We ran HSE06 ΔSCF on r²SCAN geometries on the S-F pair (S_O–F_O) in m-hafnium dioxide (charge +1, on the O site with 3 Hf at 2.04 to 2.14 Å, atom: Hf with 5 O at 2.07 to 2.16 Å, 1 F at 2.32 Å and 1 S at 2.38 Å, 2.3 Å from the defect) (remark: such values missed their lab check, which had only other elements; the frozen core may make Hf's shifts 10 to 20% too large) and found that its Hf 4f core-level shift relative to the perfect crystal is 0.20 eV.